Simulation summary

Crystal; Symmetry; System; Functional; Remark; Result
Ti2MoGa; P4/mmm; -; PET-OMAD-S (machine-learned potential); without LO-TO splitting; ω_max(Γ) 299 1/cm
Mo2TiCN2; I4mm; -; TM; -; density of states within about 0.2 eV of the Fermi energy 0.371 states/eV per atom
MoMgF6; R-3; -; GGA-PBEsol; -; "density of states within about 0.2 eV of the Fermi energy 0.873 states/eV per atom; electron spin polarization in an energy window around EF 100 %; largest single-site spin moment (m_max) 1.241 μ_B"
W3Ru2CN4; P3m1; lattice parameters set to Ti2W3CN4 values; AM05; -; density of states within about 0.2 eV of the Fermi energy 0.497 states/eV per atom
TaMoSe2Te2; P3m1; +0.8% biaxial strain in the (0001) plane; r²SCAN+rVV10; without LO-TO splitting; ω_max(Γ) 311 1/cm
MgLa2Ca; P4/mmm; -; LDA; -; "density of states within about 0.2 eV of the Fermi energy 0.969 states/eV per atom; average electron speed at the Fermi level 2.804 10⁵ m/s"
Cd3Se2Te; Imm2; -; SevenNet-0 (machine-learned potential); -; formation enthalpy -0.6 eV/atom
ZnCuAgSiSe4; I-4; -; PET-OMAD-S (machine-learned potential); -; incompressibility 66 GPa
SnZn2Se4; I-4; -; r²SCAN+D3(BJ); -; lowest zone-center optical phonon frequency (negative if imaginary) 71.55 1/cm
Ag2MgSiO4; C2/m; -; r²SCAN; -; "crystal density 6.164 g/cm^3; average nearest-neighbor distance 1.898 Å; a-axis length 12.24 Å; unit-cell edge length b 2.868 Å; c-axis length 5.125 Å; conventional unit cell angle β 96.10 °"
Sc3Bi2; R-3m; -; HISS; -; density of states within about 0.2 eV of the Fermi energy 0.860 states/eV per atom
IrCr; Pmma; -; vdW-DF3-opt1; -; "density of states within about 0.2 eV of the Fermi energy 0.874 states/eV per atom; average electron speed at the Fermi level 3.898 10⁵ m/s"
NiRh4; I4/m; -; MACE-MPA-0 (machine-learned potential); -; formation enthalpy 0.0 eV/atom
ordered PbGe0.5Sn0.5; Pmm2; -; GGA-PBEsol; without LO-TO splitting; ω_max(Γ) 191 1/cm
AlMg; P4/mmm; -; MACE-MPA-0 (machine-learned potential); -; V/N 19 Å^3/atom
half-Heusler PdZrGe; -; -; LDA; -; me* 0.69 m0
ordered Cs0.5Na0.5Br; R-3m; at 3 gigapascals; GLLB-SC; -; calculated smallest valence-to-conduction band gap at the same k-point 7.759 eV
Cr8Mo; I4/mmm; -; PET-OMat-S (machine-learned potential); -; V/N 12 Å^3/atom
SrBa3Ge2Te8; Pm; -; PET-OMat-S (machine-learned potential); without LO-TO splitting; ω_max(Γ) 227 1/cm
ordered Ba0.75Ca0.25Se; Cmmm; lattice parameters set to Ba3CaTe4 values; r²SCAN; -; "average nearest-neighbor distance 3.404 Å; mean distance d_avg of the 6 nearest atoms from the Se site 3.454 Å"
MgAgAlTe3; Cm; -; HSE03; -; "calculated smallest valence-to-conduction band gap at the same k-point 1.468 eV; hole effective mass mh* harmonically averaged over directions 0.639 m0; modulus of rigidity (Hill average) 15.08 GPa; E_VRH 40.31 GPa; Poisson's ratio (Voigt–Reuss–Hill average) 0.336; polycrystalline longitudinal elastic wave velocity vl 3.608 km s⁻¹"
Al2MnV; F-43m; uniaxial ε_[110] = -3%, ε⊥ = 0; HISS; doubtful: the gap is so narrow that the bands may be crossed or inverted; calculated bandgap 0.1 eV
Cu4PdHf; F-43m; -; GGA-PBEsol; -; "density of states within about 0.2 eV of the Fermi energy 0.474 states/eV per atom; modulus of rigidity (Hill average) 69.93 GPa; E_VRH 185.7 GPa; elastic constant C11 277.0 GPa; elastic constant C12 131.6 GPa; elastic constant C44 68.15 GPa"
Al2PBi; I-42d; -; PET-OMAD-S (machine-learned potential); -; "modulus of rigidity (Hill average) 29.46 GPa; E_VRH 75.71 GPa; elastic constant C11 85.27 GPa; elastic constant C12 42.98 GPa; elastic constant C13 46.72 GPa; elastic constant C33 84.93 GPa"
AgCuZnSiTe4; I-4; -; PET-MAD-S 1.6 (machine-learned potential); -; V/N 28 Å^3/atom
Be2PbZnTe4; P3m1; -; PBEsol+U; without LO-TO splitting; ω_max(Γ) 435 1/cm
gadolinium pyrosilicate; C2/m; (100) in-plane biaxial strain of +1.5%, no out-of-plane cell relaxation; DD-RSH-CAM; -; magnetic moment per atom 1.3 μB per atom
ordered Cs2S0.5Se0.5; P4/mmm; -; GGA-PBEsol; -; formation enthalpy -1.1 eV/atom
CsIF; I4/mmm; -; LDA; -; hole effective mass mh* harmonically averaged over directions 1.560 m0
AuAgLa4Mg6; Fmm2; -; HSE; -; formation enthalpy -0.2 eV/atom
Rb2SO2F4; I4/mmm; -; SevenNet-0 (machine-learned potential); -; lowest zone-center optical phonon frequency (negative if imaginary) 64.35 1/cm
PbAg2Se2; P-3m1; -; BLYP; -; "elastic constant C33 65.52 GPa; elastic constant C44 12.73 GPa; Poisson's ratio (Voigt–Reuss–Hill average) 0.346; polycrystalline longitudinal elastic wave velocity vl 2.926 km s⁻¹; polycrystalline shear wave velocity 1.419 km s⁻¹; Debye temperature from elastic constants 157.6 K"